Calculated properties

Compound & Space group & Method & Quadrupole coupling size (N) [MHz] & Highest NQR line (N) [MHz] \\
\hline
trigonal Nb10Ga6N & P-31m & DFT-r2SCAN & 0.064 & 0.048 \\